TiWMoAl in F-43m / DFT (PBE) / lowest optical phonon frequency at Γ (imaginary shown as negative): 125.6 cm^-1
PbSnTe2 in Pmm2 / DFT (PBE) / lowest optical phonon frequency at Γ (imaginary shown as negative): -25.65 cm^-1
Ag₅In₄Sn in Cm, No. 8 / r2SCAN meta-GGA / average volume per atom: 21.6 A^3/atom
PtRh in P4/mmm, No. 123, +1.6% (110) biaxial strain / optB88-vdW / density of states N(E) averaged over approximately E_F ± 0.2 eV: 1.940 states/eV per atom / ΔE vs. the undeformed cell: 7.562 meV/atom / direction-averaged in-plane stress σ_ip (positive for tension): 4.340 GPa